Calculated properties

DFT (PBEsol) predicts that Ba2ZnO2Br2 in #12 has an incompressibility of 38 GPa.